Simulation summary

With Stillinger-Weber (force field), we obtain for CdHg2S3 (P3m1) an average volume per atom of 25 A^3/atom.
With r2SCAN+rVV10+SOC, we obtain for PbSnSeS (Pmm2, orthorhombic) (+3% biaxial strain in the (100) plane) an average volume per atom of 28 A^3/atom.